Simulation summary

Task: estimate the transition-state theory on r2SCAN+rVV10 result for the isolated Cr adatom on Ag(111) at an A step (square microfacet) (remark: this method missed its lab check on barriers).
Answer: hop frequency per pathway for crossing the descending step at 25 °C 41000 s⁻¹, hop frequency per pathway for crossing the descending step at 100 °C 1.4e+06 s⁻¹, hop frequency per pathway for crossing the descending step at 250 °C 8.2e+07 s⁻¹ and hop frequency per pathway for crossing the descending step at 400 °C 7.7e+08 s⁻¹

Q: What does r2SCAN+rVV10 give for the reaction Te (adatom) + As (top layer) → Te (top layer) + As (adatom) (incorporation of an adatom) on bare GaAs(110) surface (1.35 nm² slab cell)?
A: The Bader charge of Te as an adatom is -0.27 e and the net Bader charge of the top-layer Te atom is -0.52 e.

Q: What does DFT (r2SCAN) give for cubic SrTiO3 (Pm-3m) doped with F on 4.17% of the O sites (2.1×10²¹ cm⁻³) (periodic dopants in charge state q = 0, undoped lattice parameters from r2SCAN, w/o SOC) (remark: the same calculation in HSE06 missed its lab check; forms that distort the whole host were lower)?
A: The calculated band-gap change ΔEg for jellium electron doping of the pure host to the same carrier concentration is 0.177 eV, the optical effective mass for the same electron doping modelled by a uniform neutralising background instead of dopants is 0.790 m₀ and the bare free-carrier plasmon energy of the impurity-free host with the same number of added electrons in jellium is 1.91 eV.

Task: estimate the HSE06 on r2SCAN+rVV10 geometries result for polar orthorhombic (Pca21) HfO2 with Gd on 6.25% of the cation sites and compensating vacancies on 1.56% of the O sites (clamped to the polar phase's (001) plane at +1% biaxial strain, in its own lowest orientation, one quasi-random Hf30Gd2O63 cell) (remark: not checked against measurements; 4f levels left out).
Answer: calculated Eg (counting any defect levels) 4.9 eV

Task: estimate the r2SCAN-D4/SMD//B3LYP-D4 result for the cleavage of the Zr–O bond by H3PO4 in water for the ZrF3-OZr(OH)3 cluster model of ZrO2 (3 added explicit waters, c(etchant) = 1 mol/L, via initial addition of the new group to the metal) (remark: this method missed its lab check; the change with temperature is unreliable; the metal has fewer neighbors than in many solids, so may react far more easily than its film; the metal may hold too few waters; ωB97M-V's barriers on metals are below measured ones; forms with a further bridge, which can be much lower, were left out).
Answer: log10 of the reaction rate per bond in 1/s from the Eyring equation at 80 °C with 1 M etchant 6.3 and log10 of the reaction rate per bond in 1/s from the Eyring equation at 160 °C with 1 M etchant 7.6

Task: estimate the DFT (r2SCAN) result for As substituting for Si at the coincidence interface of Si-terminated CoSi2(111) with N-terminated wurtzite AlN(000-1) (substituting on the most open Si site, one solute atom per 1.10 nm², matched at 9:13 surface cells, rotated by 13.9°, AlN strained by 0.7% and 0.7%) (remark: not checked against measurements; an idealized interface, with no sites tried inside the AlN).
Answer: impurity segregation energy with respect to a substitutional lattice site in bulk CoSi2 (negative if bound) -0.51 eV

Q: What does PBEsol ΔSCF on r2SCAN+rVV10 geometries give for a C atom (bonded to O and Co; one of 2 alike) of intact adsorbed dicobalt hexacarbonyl tert-butylacetylene on clean Ru(0001) surface (surface concentration Γ = 0.63 nm⁻²) (remark: not checked against measurements; partly dissociated, with a bond stretched by over 18%)?
A: The core-level C 1s binding-energy shift (relative to C bonded to O and Co in gaseous CCTBA, a mean over 6 such atoms, after adding the adsorbate-free surface's work function) is -2.17 eV.

Q: What does RPBE on r2SCAN geometries give for Ir migration by the vacancy mechanism in TiC [Fm-3m] (on C's site, paired with a vacancy of C) (remark: the same calculation in r2SCAN missed its lab check)?
A: The extrinsic diffusion activation energy (fixed vacancy concentration) is 1.77 eV.